First-principles data

Formula  Symmetry  System  Functional  Remark  Result
Sr3ScRhO6  R-3c, no. 167  palladium replacing rhodium (Pd_Rh), 1-in-4 replacement  hybrid DFT (HSE06)  -  calculated gap between filled and empty levels 1.530 eV; net spin moment of the cell 1 μB; largest spin moment on one atom 0.527 μB
Zn2PBr  I-42d, no. 122  neutral phosphorus antisite on the bromine site (P_Br), 32-site supercell  hybrid DFT (HSE06)  -  calculated gap between filled and empty levels 0.000 eV
SiSb4Te7  P-3m1, no. 164  indium replacing silicon (In_Si), 1-in-4 replacement  hybrid DFT (HSE06)  -  calculated gap between filled and empty levels 0.000 eV
CrHfCN  Cm, no. 8  neutral chromium vacancy (V_Cr), 32-site supercell  HSEsol  doubtful: the moment doesn't fit the electron count, so bands are partly filled on this k-mesh  calculated gap between filled and empty levels 0.000 eV; net spin moment of the cell 5.5 μB; largest spin moment on one atom 2.720 μB
β-bismuth tetratitanate  -  vanadium replacing titanium (site 2 of 2), 1-in-8 replacement  DD-PBE0  -  calculated gap between filled and empty levels 2.282 eV; net spin moment of the cell 1 μB; largest spin moment on one atom 0.731 μB
Pb7S5Se2  P-1, no. 2  neutral native lead interstitial (Pb_i), 28-site supercell  DFT (LDA)  -  calculated gap between filled and empty levels 0.000 eV
CaIn2SnO6  R3  neutral Ca interstitial, 30-atom cell  GW (G0W0 from HSE06)  -  calculated gap between filled and empty levels 1.694 eV
Ag2HgGeTe4  I-4, no. 82  thallium replacing mercury (Tl_Hg), 1-in-4 replacement  BEEF-vdW  -  calculated gap between filled and empty levels 0.000 eV